Ba1 Cr1 N3 (P2_1/m, monoclinic), (001) face, N-terminated, with N and Ba beneath; r²SCAN; γ_surf: 0.7 J/m2
δ-Ni3Sb, (010) face, terminated by half a layer of NiSb, with 2 Ni beneath; r²SCAN; γ_surf: 1.6 J/m2
C2 Co1 N7 Sr6 (P2_12_12, orthorhombic), (010) face, terminated by half a layer of N, with C beneath; r²SCAN; γ_surf: 0.7 J/m2
L10 PdZn, (101) face, PdZn-terminated, with PdZn beneath; r²SCAN; γ_surf: 1.3 J/m2
BaRh2P2 (I4/mmm), (103) surface, ending in Rh over P; r²SCAN; γ_surf: 0.8 J/m2
Pd2P2O7 (palladium pyrophosphate) (C2/c, monoclinic), (001) face, terminated by half a layer of Pd, with 2 O beneath; r²SCAN; γ_surf: 0.7 J/m2
In9 Ni4 Pr11 (Cmmm, orthorhombic), (100) face, terminated by 2 In (out of Ni2In2), with 2 Pr, Pr, 2 Ni (out of Ni2In2) and 2 In beneath; r²SCAN; γ_surf: 1.1 J/m2
Zr(SeO3)2 (zirconium selenite) (P2_1/c, monoclinic), (010) face, O-terminated, with O beneath; r²SCAN; γ_surf: 0.4 J/m2
CaSb2 (calcium diantimonide) (P2_1/m, monoclinic), (10-2) face, Sb-terminated, with Sb and Ca beneath; r2SCAN+rVV10; γ_surf: 0.5 J/m2
Sr6Bi2AsP (P21/c), (001) surface, ending in half a plane of Sr2Bi2 over 2 Sr; r2SCAN+rVV10; γ_surf: 1.0 J/m2
Zr8C2N3 (C2/m), (110) surface, ending in 2 Zr over CN; r²SCAN; γ_surf: 2.1 J/m2
Ag2HgGeTe3S (Cm), (010) surface, ending in Te over Ag; r2SCAN+rVV10; γ_surf: 0.4 J/m2
Cu1 Ho1 In1 (P-62m, hexagonal), (10-10) face, terminated by half a layer of Cu1 Ho1 In1, with In beneath; r²SCAN; γ_surf: 1.4 J/m2
O8 Sr1 Te3 (P4_2/m, tetragonal), (211) face, terminated by half a layer of O, with Te (out of TeO), O (out of TeO), half a layer of O and SrO beneath; r²SCAN; γ_surf: 0.7 J/m2
rhombohedral perovskite lanthanum gallate, (11-20) face, terminated by 2 O, with O beneath; r²SCAN; γ_surf: 1.2 J/m2
As1 N1 Zr3 (Cmcm, orthorhombic), (100) face, As1 N1 Zr3-terminated, with As1 N1 Zr3 beneath; r²SCAN; γ_surf: 2.0 J/m2
β-zinc pyrovanadate (C2/m, monoclinic), (110) face, O-terminated, with O and Zn beneath; r²SCAN; γ_surf: 0.5 J/m2
Al7 Ca3 Cu2 (R-3m, rhombohedral), (10-11) face, terminated by half a layer of Ca, with Al, Ca and Cu beneath; r²SCAN; γ_surf: 1.1 J/m2
Mn1 Se8 V4 (F-43m, cubic), (110) face, terminated by Se (out of VSe), with half a layer of Se, V (out of VSe) and MnV2Se4 beneath; r²SCAN; γ_surf: 0.5 J/m2
pyrite-type PbO2 (Pa-3), (311) surface, ending in O over Pb2O2; r²SCAN; γ_surf: 0.8 J/m2
As2 Ca1 Ru2 (I4/mmm, tetragonal), (101) face, As-terminated, with Ru beneath; r²SCAN; γ_surf: 1.5 J/m2
α-cesium pentaborate, (011) face, B-terminated, with O beneath; r²SCAN; γ_surf: 0.5 J/m2
Ir1 Si1 Zr1 (Pnma, orthorhombic), (101) face, ZrSi-terminated, with Zr beneath; r²SCAN; γ_surf: 2.2 J/m2
Er1 Ge1 Ti1 (P4/nmm, tetragonal), (101) face, terminated by half a layer of Ge, with Ti beneath; r²SCAN; γ_surf: 1.8 J/m2
Pt4 Rh1 (I4/m, tetragonal), (101) face, terminated by half a layer of Rh, with Pt beneath; r²SCAN; γ_surf: 2.1 J/m2
Cs1 Mo2 O8 Y1 (P2/c, monoclinic), (101) face, O-terminated, with O and 2 O beneath; r²SCAN; γ_surf: 0.4 J/m2
Ba3CrN3 (P63/m), (10-11) surface, ending in Ba over Ba and N; r²SCAN; γ_surf: 0.6 J/m2
rock-salt MgS (Fm-3m), (100) surface, ending in MgS over MgS; r²SCAN; γ_surf: 0.5 J/m2
As1 Sc3 Te1 (P2_1/m, monoclinic), (100) face, Sc-terminated, with Te beneath; r²SCAN; γ_surf: 0.9 J/m2
SO3 (sulfur trioxide) (P2_1/c, monoclinic), (100) face, terminated by 2 O, with S beneath; r2SCAN+rVV10; γ_surf: 0.1 J/m2
Sc2CuAl (P4/mmm), (110) surface, ending in Sc2CuAl over Sc2CuAl; r²SCAN; γ_surf: 1.4 J/m2
Ho2 In1 Pd2 (P4/mbm, tetragonal), (201) face, Pd-terminated, with Ho beneath; r²SCAN; γ_surf: 1.2 J/m2